Computed values

sodium cobalt oxide Na₃CoO₄ (P1̄) by DFT-r2SCAN → calculated minimum direct band gap 1.23 eV